First-principles data

Formula & Space group & Functional & Remark & Energy of formation [eV per atom] \\
\hline
HfLi$_{7}$NaO$_{6}$ & P1, No. 1 & WC & doubtful: it includes the strain energy of another functional's geometry & -2.18 \\